Calculations on La2ScTiO6 in P4/mmm (at 4.5 GPa) with DFT (PBE) yield a volumetric strain of -2.549 %.
With DFT (PBE), we obtain for RuLaBa2O6 in R-3 (at 10 GPa) a volumetric strain of -6.839 %.
With DFT (PBE), we obtain for LaAgV2O6 in P4/mmm (at 2 GPa) a volumetric strain of -1.022 %.
With DFT (r2SCAN), we obtain for W2Ta5C7 in R-3m (at 2.5 GPa) a volumetric strain of -0.701 %.
Calculations on MoWSe2Te2 in P3m1 (at 1.5 GPa) with PBE+D3(BJ) yield a volumetric strain of -2.650 %.
Calculations on SrLi4CTe in R3m (at 6 GPa) with DFT (PBE) yield a volumetric strain of -13.23 %.
With DFT (PBEsol), we obtain for ZrBaO2Cl2 in P4mm (at 4 GPa) a volumetric strain of -8.207 %.
With DFT (PBEsol), we obtain for Al4Ni3Pt in R3 (at 1.5 GPa) a volumetric strain of -0.844 %.